Computed values

With DFT (PBEsol), we obtain for orthorhombic Ti$_4$GeN$_2$ in Cmcm, No. 63 a crystallographic density D$_x$ of 5.75 g/cc, a formation energy ΔE$_{cp}$ relative to the most competing phases of 47 meV per atom and a density of states at the Fermi level of 0.46 per eV per atom.
With r2SCAN meta-GGA, we obtain for rhombohedral Zn$_2$Sc$_2$O$_5$ in R3m, No. 160 a crystallographic density D$_x$ of 4.55 g/cc, a formation energy ΔE$_{cp}$ relative to the most competing phases of 106 meV per atom and an E$_{coh}$ per atom of 5.57 eV atom⁻¹.
With r2SCAN+rVV10, we obtain for AgGe3Te4 in Pm a crystallographic density D$_x$ of 6.75 g/cc, a formation energy ΔE$_{cp}$ relative to the most competing phases of 27 meV per atom, an E$_{coh}$ per atom of 3.21 eV atom⁻¹ and a density of states at the Fermi level of 0.34 per eV per atom.
With r2SCAN meta-GGA, we obtain for orthorhombic Ba$_2$Cu$_3$Ge$_5$ in Ibam, No. 72 a crystallographic density D$_x$ of 6.73 g/cc, a formation energy ΔE$_{cp}$ relative to the most competing phases of 51 meV per atom, an E$_{coh}$ per atom of 3.86 eV atom⁻¹ and a density of states at the Fermi level of 0.31 per eV per atom.
With r2SCAN+rVV10, we obtain for rhombohedral Ba$_2$Zr$_7$O$_{16}$ in R-3, No. 148 a crystallographic density D$_x$ of 5.93 g/cc, a formation energy ΔE$_{cp}$ relative to the most competing phases of 36 meV per atom and an E$_{coh}$ per atom of 7.39 eV atom⁻¹.
Calculations on monoclinic KAg$_3$Te$_2$ in C2/m, No. 12 with r2SCAN+rVV10 yield a crystallographic density D$_x$ of 6.32 g/cc, a formation energy ΔE$_{cp}$ relative to the most competing phases of -4 meV per atom and an E$_{coh}$ per atom of 3.01 eV atom⁻¹.
With r2SCAN meta-GGA, we obtain for orthorhombic InGaO$_2$ in Pbca, No. 61 a crystallographic density D$_x$ of 6.03 g/cc, a formation energy ΔE$_{cp}$ relative to the most competing phases of 183 meV per atom and an E$_{coh}$ per atom of 4.24 eV atom⁻¹.
Calculations on spinel Mg$_2$SiO$_4$ with r2SCAN meta-GGA yield a crystallographic density D$_x$ of 3.57 g/cc, a formation energy ΔE$_{cp}$ relative to the most competing phases of 55 meV per atom and an E$_{coh}$ per atom of 5.80 eV atom⁻¹. When it is measured, the density is 3.56 g/cm³ (spinel, 298 K).
Calculations on tetragonal LaVO$_4$ with r2SCAN+rVV10 yield a crystallographic density D$_x$ of 4.67 g/cc, a formation energy ΔE$_{cp}$ relative to the most competing phases of -165 meV per atom and an E$_{coh}$ per atom of 6.74 eV atom⁻¹.
With r2SCAN meta-GGA, we obtain for cubic Zr$_3$GeO$_8$ in P-43m, No. 215 a crystallographic density D$_x$ of 6.06 g/cc, a formation energy ΔE$_{cp}$ relative to the most competing phases of -3 meV per atom and an E$_{coh}$ per atom of 6.91 eV atom⁻¹.
Calculations on rhombohedral BaGa in R-3m, No. 166 with optB86b-vdW yield a crystallographic density D$_x$ of 4.54 g/cc, a formation energy ΔE$_{cp}$ relative to the most competing phases of 44 meV per atom and a density of states at the Fermi level of 0.44 per eV per atom.
Calculations on Magnéli phase V$_5$O$_9$ with r2SCAN+U yield a crystallographic density D$_x$ of 4.67 g/cc, a formation energy ΔE$_{cp}$ relative to the most competing phases of 1 meV per atom and a density of states at the Fermi level of 0.12 per eV per atom.
With r2SCAN meta-GGA, we obtain for olivine-type Mg2SiS4 in Pnma a crystallographic density D$_x$ of 2.44 g/cc, a formation energy ΔE$_{cp}$ relative to the most competing phases of -45 meV per atom and an E$_{coh}$ per atom of 4.16 eV atom⁻¹.
Calculations on tetragonal BaNdAlO$_4$ in I4mm, No. 107 with r2SCAN meta-GGA yield a crystallographic density D$_x$ of 6.66 g/cc and a formation energy ΔE$_{cp}$ relative to the most competing phases of 79 meV per atom.
Calculations on monoclinic Cu$_2$AlS$_3$ in Cc, No. 9 with r2SCAN meta-GGA yield a crystallographic density D$_x$ of 3.83 g/cc, a formation energy ΔE$_{cp}$ relative to the most competing phases of 3 meV per atom, an E$_{coh}$ per atom of 4.12 eV atom⁻¹ and a density of states at the Fermi level of 0.56 per eV per atom.
Calculations on LaMnSbO6 in P312 with r2SCAN meta-GGA yield a crystallographic density D$_x$ of 5.75 g/cc, a formation energy ΔE$_{cp}$ relative to the most competing phases of -39 meV per atom and an E$_{coh}$ per atom of 5.38 eV atom⁻¹.
Calculations on tetragonal Gd$_2$Ti$_2$O$_5$S$_2$ in I4/mmm, No. 139 with r2SCAN meta-GGA yield a crystallographic density D$_x$ of 5.54 g/cc, a formation energy ΔE$_{cp}$ relative to the most competing phases of -42 meV per atom and an E$_{coh}$ per atom of 6.58 eV atom⁻¹.
Calculations on Rh4SnSb12 in Im-3 with r2SCAN meta-GGA yield a crystallographic density D$_x$ of 8.03 g/cc, a formation energy ΔE$_{cp}$ relative to the most competing phases of 76 meV per atom, an E$_{coh}$ per atom of 3.59 eV atom⁻¹ and a density of states at the Fermi level of 0.32 per eV per atom.
Calculations on BaSrMo2O6 in Fm-3m with r2SCAN meta-GGA yield a crystallographic density D$_x$ of 6.54 g/cc, a formation energy ΔE$_{cp}$ relative to the most competing phases of 5 meV per atom, an E$_{coh}$ per atom of 5.85 eV atom⁻¹ and a density of states at the Fermi level of 0.29 per eV per atom.
With r2SCAN+rVV10, we obtain for Gd4Te7 in P-4m2 a crystallographic density D$_x$ of 7.51 g/cc, a formation energy ΔE$_{cp}$ relative to the most competing phases of 22 meV per atom, an E$_{coh}$ per atom of 4.64 eV atom⁻¹ and a density of states at the Fermi level of 0.13 per eV per atom.
Calculations on NaCl-type YBi with r2SCAN meta-GGA yield a crystallographic density D$_x$ of 7.83 g/cc, a formation energy ΔE$_{cp}$ relative to the most competing phases of -282 meV per atom, an E$_{coh}$ per atom of 4.33 eV atom⁻¹ and a density of states at the Fermi level of 0.11 per eV per atom.
Calculations on hexagonal LiPt in P-6m2, No. 187 with r2SCAN+rVV10 yield a crystallographic density D$_x$ of 12.48 g/cc, a formation energy ΔE$_{cp}$ relative to the most competing phases of -70 meV per atom, an E$_{coh}$ per atom of 4.47 eV atom⁻¹ and a density of states at the Fermi level of 0.28 per eV per atom.
Calculations on Sn2Te3 in R-3m with r2SCAN meta-GGA yield a crystallographic density D$_x$ of 6.28 g/cc, a formation energy ΔE$_{cp}$ relative to the most competing phases of 2 meV per atom, an E$_{coh}$ per atom of 2.88 eV atom⁻¹ and a density of states at the Fermi level of 0.53 per eV per atom.
Calculations on Cu2GaAlTe2S2 in C2 with r2SCAN meta-GGA yield a crystallographic density D$_x$ of 4.97 g/cc, a formation energy ΔE$_{cp}$ relative to the most competing phases of 113 meV per atom and an E$_{coh}$ per atom of 3.63 eV atom⁻¹.